Calculated properties

Task: estimate the HSE06 result for K₃TeO₄F in P4̄3m.
Answer: volume 20.7 Å³ per atom

Q: What does r2SCAN give for Ga₄B₃N₆Sb in R3m?
A: The volume is 10.7 Å³ per atom.

Task: estimate the SevenNet-l3i5 (machine-learned potential) result for Ag₁₂AuIn₃ in P4/mmm (remark: without LO-TO splitting).
Answer: highest zone-center phonon 133 cm⁻¹

Task: estimate the SG4 result for LaGa₂ in P6/mmm (-1% axial strain in the [11̄00] direction) (remark: without LO-TO splitting).
Answer: highest zone-center phonon 254 cm⁻¹

Q: What does PBEsol give for ordered Hf₀.₅Ti₀.₅TaO₄ in P2/m (under 5 GPa)?
A: The calculated band gap is 0.00 eV.

Task: estimate the vdW-DF result for BaYFeNiO₅ in P4mm.
Answer: magnetic moment 0.62 μB per atom

Task: estimate the LDA result for Mg2ZnAl in Pm.
Answer: density of states within about 0.4 eV of the Fermi level 0.340 states/eV per atom

Q: What does PBEsol give for Hf₅RhRu₄ in P4/mmm?
A: The density of states within about 0.2 eV of the Fermi level is 0.376 states/eV per atom.

Task: estimate the r²SCAN+D3(BJ) result for Ta₂SnS₄Se₂ in P3m1 ((0001) in-plane biaxial strain of +1.2%).
Answer: strain normal to the (0001) plane -0.286 %

Q: What does HSE06 give for Cs₂Li₄UO₆ in P3̄m1?
A: The calculated band gap is 4.09 eV.

Task: estimate the HSE06 result for Sc₂FeZn₄Ge₂ in I4/mmm (alternating spin-up and spin-down (110) planes).
Answer: density of states within about 0.4 eV of the Fermi level 0.265 states/eV per atom and largest spin moment on one atom 2.908 μB

Task: estimate the RS-DDH result for C₆H₆BFO₂ in P2₁/c ((010) in-plane biaxial strain of +2%).
Answer: calculated smallest direct gap 6.669 eV

Task: estimate the r2SCAN result for Mn₃SnN in Cmcm (remark: doubtful: it relaxed to a cell whose proportions differ from the given one's by over 8%; without LO-TO splitting).
Answer: highest zone-center phonon 551 cm⁻¹

Q: What does r²SCAN+rVV10 give for In3Ga4AlAs8 in Pm (+1% biaxial strain in the (010) plane)?
A: The calculated band gap is 0.16 eV.

Q: What does PBEsol give for Mg2ZnSe2Te in I-4m2?
A: The lowest optical phonon at the zone centre (negative if imaginary) is 47.35 cm⁻¹.

Task: estimate the AM05 result for RuAl₄Ni₅ in P3m1.
Answer: density of states within about 0.2 eV of the Fermi level 1.107 states/eV per atom, spin polarisation near the Fermi level -40.34 % and largest spin moment on one atom 0.618 μB